An O atom (bonded to 2 Si at 1.62 to 1.69 Å with an angle of 126°; 3.2 Å from the defect's centre; 0.9 Å into the amorphous SiO2 from the interface) at a Si dangling bond (backed by two Si and one Ge) (charge -1; 0.6 Å into the Si0.75Ge0.25 from the interface) in a stack of SiO2 on strained Si0.75Ge0.25(110) lattice-matched in plane to Si was studied in PBEsol ΔSCF on HSE06 geometries (remark: atoms' shifts narrowly missed their lab check; one small model of the interface), where its ΔEB(O 1s) relative to the same atom in the defect-free system equals -0.50 eV, its O 1s core-level shift in the initial-state approximation, with respect to the same atom in the absence of the defect equals -0.47 eV and its core-hole screening contribution to the O 1s shift with respect to the same atom in the absence of the defect equals -0.03 eV.
Within optB88-vdW//rev-vdW-DF2, the elementary step CHCCHCHCO* + * → CCHCHCO* + CH* on Mo(110) (remark: not checked against measurements) is found to have a surface reaction energy ΔE, each adsorbate in its own cell of -0.17 eV.
An ordered monolayer of the carboxylic acid C5H10O2 (R-COOH → RCOO* + ½ H2, R = butyl) on bare Cu(111) substrate (3.64 molecules per nm², 1 per cell) was studied in rev-vdW-DF2, where its number of gauche torsions along the tails, Ng equals 0 per cell, its average number of bonds formed with the substrate equals 2 per molecule and its mean O_ads–Cu_surf bond length equals 2.00 angstrom.
Within r²SCAN, a Ga atom (neighbours O at 1.82, 1.87 and 1.90 Å; nearest metal Ga at 3.11 Å; 1.67 Å from the defect) with the most spin in its sphere at an O vacancy (charge +1; the missing O was bonded to 1 In and 2 Ga; nearest metals Ga at 1.7 Å, In at 2.1 Å, Ga at 2.5 Å, In at 3.1 Å and Ga at 3.6 Å) in amorphous In-Ga mixed oxide with a molar In-to-Ga ratio of 1:2 (remark: a learned potential made the glass; this form is never the stable one in HSE06) is found to have a s-like net spin within the atom's PAW radius of 0.072 electrons, a l = 1 projected spin population in the atom's PAW augmentation sphere of 0.087 electrons and a d-orbital spin population in the atom's PAW sphere of 0.008 electrons.
the surface reaction COOH_ads → CO2_ads + H_ads on RhAl(110), Al/Rh termination was studied in rev-vdW-DF2 (remark: not checked against measurements), where its surface reaction energy ΔE, each adsorbate in its own cell equals -0.06 eV.
Zr5GeSb3 (P63/mcm) (r2SCAN structure) was studied in r²SCAN, where its (ρ₀λ)_a, constant mean free path equals 31.5 ×10⁻¹⁶ Ω m², its product of bulk resistivity and electron mean free path for current along c, with constant mean free path equals 18.0 ×10⁻¹⁶ Ω m² and its ratio λ/⟨σ⟩ of mean free path to direction-averaged conductivity (constant λ) equals 25.2 ×10⁻¹⁶ Ω m².
conversion of the ring substituent C(CH)(CH3) to C(C)(CH3) in adsorbed cyclo[C(C(CH)(CH3))CHCHC(CH2)CHCH], with release of H* onto Ru(10-11) was studied in r2SCAN+rVV10//rev-vdW-DF2 (remark: the same calculation in rev-vdW-DF2 missed its lab check), where its forward barrier Ea,fwd, referenced to the adsorbed reactant equals 0.38 eV.
Within r2SCAN with HSE06 band edges, Mn on the Hf site in HfO2 (Pca21) (remark: a further charge may be stable; this method missed its lab check) is found to have a lowest charge state that is stable of -2 e.
Interstitial H (H(i)) diffusion in TiAl3 (I4/mmm) was studied in RPBE on rescaled r2SCAN geometries (remark: not checked against measurements), where its Em (3D diffusion, without ZPE) equals 0.89 eV and its activation energy for three-dimensional migration including r2SCAN zero-point energy equals 0.88 eV.
Within r²SCAN, the Σ21 (4-21)[11-2] symmetric tilt grain boundary in diamond-cubic Si (remark: from thin grains and few k-points, so it can be tenths of an eV off) is found to have a highest occupied state energy referenced to the bulk valence-band maximum of -0.08 eV and a lowest unoccupied state relative to the bulk CB minimum of 0.19 eV.
the bimolecular oxidative-addition reaction between IrCl3(g) and HCl(g) producing IrHCl4(g) was studied in transition-state theory with Eckart tunneling on PBE0-D3(BJ)//ωB97X-D3(BJ) (remark: the same calculation in ωB97M-V missed its lab check on rates; may be far slower at low pressure; strong spin-orbit coupling is left out), where its common logarithm of the high-pressure limiting rate coefficient in cm³ molecule⁻¹ s⁻¹ at 100 °C equals -11.9, its common logarithm of the high-pressure limiting rate coefficient in cm³ molecule⁻¹ s⁻¹ at 200 °C equals -12.2, its common logarithm of the high-pressure limiting rate coefficient in cm³ molecule⁻¹ s⁻¹ at 300 °C equals -12.3 and its common logarithm of the high-pressure limiting rate coefficient in cm³ molecule⁻¹ s⁻¹ at 400 °C equals -12.4.
Within HSE06 ΔSCF on r2SCAN+rVV10 geometries, a C atom (in CH4AlO; bonded to 3 H and Al) of the adsorbed product of the step O-AlMe2* + H2O → O-AlMe(OH)* + CH4 (earlier: AlMe3 monomer binds at O-H and loses Me as CH4) on amorphous InGaZnO4 with 6.9 OH groups/nm² (coverage 0.86 per nm²) (remark: its lab check passed, but had no case like this; one small patch, and a learned potential made the glass; the surface is metastable, as it has a lower form; the product may have lower forms) is found to have an EB(C 1s) (adsorbate-free surface E_vac = 0, calibrated to one experimental line) of 287.86 eV.